Computed values

crystal	symmetry	theory	result
monoclinic Ti3MoN5	C2/m	r2SCAN	density 5.60 g/cm³; cohesive energy 6.32 eV/atom; states at Fermi level 0.15 per eV per atom
hexagonal CoFe3Sc3SnO12	P6_3mc	r²SCAN+U	density 4.92 g/cm³; energy above competing phases 51 meV/atom
Ti2Fe2CuSb2	R3m	r2SCAN	density 7.70 g/cm³; energy above competing phases 128 meV/atom; cohesive energy 4.15 eV/atom; states at Fermi level 0.36 per eV per atom
monoclinic Sc3B4C	C2/m	r2SCAN	density 3.73 g/cm³; energy above competing phases 38 meV/atom; cohesive energy 6.34 eV/atom; states at Fermi level 0.29 per eV per atom
tetragonal Si(BF4)2F2	I-4m2	r2SCAN	density 2.01 g/cm³; energy above competing phases 94 meV/atom; cohesive energy 5.04 eV/atom
orthorhombic HfInGa2	Cmcm	r2SCAN	density 9.20 g/cm³; states at Fermi level 0.33 per eV per atom
monoclinic RuIrO3(TeO3)	P2_1	r²SCAN+rVV10	density 7.88 g/cm³; energy above competing phases 134 meV/atom; cohesive energy 4.75 eV/atom; states at Fermi level 0.12 per eV per atom
BaSbS3	P21/c	vdW-DF-cx	density 4.48 g/cm³; states at Fermi level 0.18 per eV per atom